Simulation summary

Crystal & Space group & System & Method & Result \\
\hline
tetragonal Zn4AuCu & P4/mmm & - & LDA (VWN) & density of states within about 0.2 eV of the Fermi level 0.254 states/eV per atom \\
monoclinic CaC2N2Se2 & C2/c & - & HSE06 & lowest optical phonon at the zone centre (negative if imaginary) 48.04 cm⁻¹ \\
monoclinic Ti5Al2 & C2/m & - & PBEsol & lowest optical phonon at the zone centre (negative if imaginary) 158.5 cm⁻¹ \\
trigonal Ta2V3C2N3 & P3m1 & - & SevenNet-l3i5 (machine-learned potential) & shear modulus (Hill average) 118.8 GPa; Young's modulus (Hill average) 320.6 GPa; elastic constant C11 497.5 GPa; elastic constant C12 297.4 GPa; elastic constant C13 217.2 GPa; elastic constant C33 757.8 GPa \\
rhombohedral Cu3SeS & R3 & - & vdW-DF3-opt2 & density of states within about 0.4 eV of the Fermi level 0.699 states/eV per atom; energy of mixing from Cu3S2 and Cu3Se2 in the R32 structure 3.679 meV/atom \\
AgBi2AsS2 & I-4m2 & at 1 GPa & TASK & density of states within about 0.2 eV of the Fermi level 0.181 states/eV per atom \\
triclinic Mg2SiGePSb3 & P1 & - & r2SCAN & formation energy -0.19 eV/atom \\
trigonal MoGeC2 & P3m1 & - & MACE-MPA-0 (machine-learned potential) & lowest optical phonon at the zone centre (negative if imaginary) -139.5 cm⁻¹ \\
tetragonal LaSeO & I4/mmm & - & PET-OMAD-S+D3(BJ) (machine-learned potential) & elastic constant C44 8.69 GPa; Poisson's ratio (Hill average) 0.312 \\
monoclinic aluminum sulfide (Al2S3) & C2/m & - & PET-MAD-S 1.6+D3(BJ) (machine-learned potential) & energy relative to the I41md structure -32.61 meV/atom \\
orthorhombic ordered Mg0.75Zn0.25O & Pmmm & - & BLYP+D3 & volume 9.6 Å³/atom \\
tetragonal Ti4AuCu & P4/mmm & - & PBEsol & density of states within about 0.2 eV of the Fermi level 0.586 states/eV per atom; shear modulus (Hill average) 53.85 GPa; Young's modulus (Hill average) 143.5 GPa; elastic constant C11 212.8 GPa; elastic constant C12 78.01 GPa; elastic constant C13 131.5 GPa \\